Calculations on a surface Al atom (bonded to 3 O, and to Cl of the adsorbate; 0.5 Å above the adsorbate-free surface's top heavy atom) beside reacted SiMeCl3 (split into CH3Cl2Si (on Al and O) and Cl (on Al)) on clean (0001) face of Al2O3 in the alpha phase (θ = 0.73 nm⁻²) with PBEsol ΔSCF on r²SCAN+rVV10 geometries (remark: its lab check passed, but had no case like this; its calibration, in a metal, may not carry over; other products may be lower) yield a core-level Al 2p3/2 binding energy (from the vacuum level of the adsorbate-free surface, calibrated to one measured line) of 77.80 eV.

With rev-vdW-DF2, we obtain for CCCCC adsorbed on Si-terminated TaSi2(10-12) a net Bader charge on the adsorbate of -4.43 e, a work function change on adsorption (one adsorbate per 1.53 nm²) of -0.04 eV and a highest harmonic wavenumber of the adsorbate of 1355 cm-1.

Calculations on the gas-phase dissociative ionization e⁻ + Cu(allyl)2 → Cu(allyl)⁺ + allyl + 2 e⁻ with B2GP-PLYP-D3(BJ)//ωB97X-D3(BJ) (remark: not checked against measurements) yield a thermochemical threshold energy at 0 K of 8.81 eV.

Calculations on the CH2CH* → CH2* + CH* step on ruthenium/silicon-terminated CsCl-type RuSi(110) with rev-vdW-DF2 (remark: not checked against measurements) yield a reaction energy (each species adsorbed separately) of 0.91 eV.